DFT results

When the (010) surface plane of W₂TaTi (Cmm2, orthorhombic) (4.5 Å thick layer) is calculated with DFT-PBE, the E_vac − E_F is 4.63 eV.

When the (110) surface of ZrAlC2 (P4/mmm) (9.1 Å film) is calculated with DFT (LDA), the E_vac − E_F is 4.48 eV.

When L12 Cu₃Al is calculated with PET-OMat-S (machine-learned potential), the θ_D from elastic constants is 364.3 K.

We ran DFT-r2SCAN on Ag2MgZn3 (Cmcm) and found that its mean interatomic distance between magnesium and its 6 nearest neighbouring atoms is 2.669 Å.

We ran DFT-PBEsol on Br substituting for Te (4-fold site) in a sheet of LaTe3 (1 in 24) and found that its energy of substitution is -1.89 eV.

When a N substitutional on P in cubic aluminum monophosphide (1 out of 16) is calculated with DFT-PBE, the lattice constant a is 5.430 Å, the average nearest-neighbor distance at the 4-coordinate dopant site is 2.006 Å and the volumetric strain based on volume per atom is -4.056 %.

We ran PBE+D4 on K2Hg2BiSb (P-6m2) (remark: doubtful) and found that its calculated ε(lowest unoccupied) − ε(highest occupied) is 0.000 eV.

We ran PBE+D3(BJ) on a sheet of In5GaTe2Se4 (Cm) (2 layers) and found that its avg. NN distance r_NN is 2.665 Å, its distance between the outermost atomic planes is 14.00 Å and its average interlayer spacing is 8.395 Å.